crystal, case, functional, remark, zero-point correction to the activation barrier [eV]
Si(100)-(2×1) surface with every surface dimer terminated by one F per atom, "etch step (*Ge)SiF3 → *GeF + SiF2(g) (SiF2 leaving; once the site has reacted with 2 F2; Ge in place of two of the site's Si neighbours), in-plane supercell area: 1.18 nm2", r2SCAN+rVV10, other bonds change too; the saddle covers only part of the step, -0.07